Computed values

Formula  System  Theory  Remark  Stable charge state q at EF = EV (amorphous InGaZn4O7) [e]  Defect charge state with the Fermi level at the conduction band edge of amorphous InGaZn4O7 [e]
V_O–H complex near the a-Al2O3/a-InGaZn4O7 interface  2.2 Å into the amorphous InGaZn4O7 from interface 1  HSE06  one site in one model; shallow levels aren't counted; the passivant doesn't stay bonded at the defect; includes a wider rearrangement of the stack; its depth differs with its charge  3  1